Simulation summary

monoclinic HfO2(010) between Pt(111) electrodes, Hf atom (bonded to 5 O at 1.96 to 2.69 Å and 1 Pt at 2.62 Å; 2.5 Å into the monoclinic HfO2(010) from the electrode's outer plane) in a stack | PBEsol ΔSCF on r2SCAN geometries (remark: atoms' shifts narrowly missed their lab check; one small model of the interface; the oxide's binding energies are probably too high) | Hf 4f BE shift vs. HfF4(g) (solid from EF, gas from E_vac): -9.51 eV